- L12 AuCu3 (space group Pm-3m), (111) surface, 8.6 Å film: rSCAN computed band gap 0.00 eV; vs measured: bulk AuCu3 (Pm-3m): band gap = 0 eV (a metal, no gap)
- potassium fluoride (KF) (space group Fm3̄m, no. 225), (001) surface, 8.1 Å thick: r2SCAN computed band gap 5.94 eV; vs measured: bulk KF (rocksalt, Fm-3m): band gap = 10.7 eV
- TiSi3C4 (space group P3m1), (11-20) surface, 6.3 Å film: HSE06 computed band gap 1.95 eV
- PbSb2O6-type CaSb2O6 (space group P-31m): PBEsol computed band gap 2.97 eV; vs measured: band gap = 3.6 eV (layered structure)